GGA-PBEsol predicts that FeCo2B (space group Pnma) (-1% biaxial strain parallel to (100)) has a V/N of 9.1 Å^3/atom.